| Formula | System | Functional | Zero-point energy correction [eV] |
|---|---|---|---|
| gaseous YEtCl2⁺ | doublet, cation of: dichloro(ethyl)yttrium | ωB97X-D3(BJ) | 1.749 |
| gaseous SiHEt⁺ | doublet, cation of: ethylhydridosilicon | ωB97X-D3(BJ) | 1.967 |
| gaseous TiCl2(OMe)2⁻ | doublet, anion of: dichlorodimethoxotitanium | ωB97X-D3(BJ) | 2.299 |
| gaseous Zr(NH2)(NMe2)2 | name: amidobis(dimethylamido)zirconium | ωB97X-D3(BJ) | 5.109 |
| gaseous InH2(OEt)⁺ | doublet, cation of: ethoxodihydridoindium | ωB97X-D3(BJ) | 2.171 |
| gaseous MnCl3⁻ | sextet, anion of: manganese trichloride | ωB97X-D3(BJ) | 0.079 |
| gaseous NClBr⁻ | triplet, in loosely held pieces, anion of: bromochloronitrogen | ωB97X-D3(BJ) | 0.073 |
| gaseous Al(allyl)3 | name: tris(allyl)aluminium | ωB97X-D3(BJ) | 5.755 |